First-principles data

## the reaction Ta(CH3)(NH2)Cl2* → Ta(CH3)Cl2* + NH2* on N-terminated ε-TaN(10-11)
rev-vdW-DF2 results
TS Ta···N distance (bond cleavage): 2.81 Å
magnitude of the imaginary vibrational wavenumber at the saddle point, slab kept rigid: 163 cm^-1
net QTAIM charge on the adsorbate in the transition state: -0.49 e
zero-point energy contribution to the forward activation barrier: -0.05 eV